DFT results

When Hf₄NS [P6₃/mmc, No. 194] is calculated with r²SCAN, the atomic volume is 17.3 Å3/atom. We ran r2SCAN+rVV10 on Na₄Pd₉Pb₃ [Pm3̄m, No. 221] and found that its atomic volume is 17.2 Å3/atom. We ran r²SCAN on NpGe₃ [Pm3̄m, No. 221] and found that its crystal density is 9.82 g/cm3, its energy above the lowest-energy combination of other phases is 33 meV per atom, its cohesive energy Ec is 4.35 eV per atom and its N(EF) is 0.63 per eV per atom. We ran r²SCAN on a (011̄2) slab of alpha-CuGaO₂ and found that its specific surface energy is 0.86 J/m2.